Q: What does r2SCAN+rVV10 give for the reaction N-H* + SiMe2(NMe2)2 → N-SiMe2(NMe2)* + HNMe2 (SiMe2(NMe2)2 = bis(dimethylamino)dimethylsilane) on AlN(0001), with NH2 on three in four of the top Al atoms and NH3 on the rest (1.00 nm² cell) (remark: includes a surface proton's move; the polar slab has an unscreened field)?
A: The final-state (FS) bond length of the new Si–N bond is 1.83 Å.